Simulation summary

Formula, Case, Method, Remark, Result
"hydroxylated m-ZrO2(-111), bridging OH coverage 4.5 nm⁻²", "reaction [C4H11O3P]* + Ru(tmm)(CO)3 → [C4H11O3P]Ru(tmm)(CO)2* + CO (Ru(tmm)(CO)3 = tricarbonyl(trimethylenemethane)ruthenium) at a full inhibitor layer of butylphosphonic acid (bound by BuPO3H2 + OH* → PC4H10O3* + H2O; 4.5 per nm²), 1.33 nm² cell", r²SCAN+rVV10, not checked against measurements; the reference layer relaxed to a lower form; the separated products may be too high, energy of the separated products relative to the separated reactants 1.93 eV
Si(100) 2×1 with both atoms of every dimer bearing one H, "etch step (*Ge)2(*GeH)SiH + H(g) → (*Ge)(*GeH)SiH2 + *Ge• (H• breaking the Si-Ge back bond, from the Si side; Ge in place of three of the site's Si neighbours), 1.18 nm² cell", HSE06-D3(BJ)//r²SCAN+rVV10 with a ωB97M-V cluster correction, not checked against measurements, reaction energy referenced to the separated reactants -1.17 eV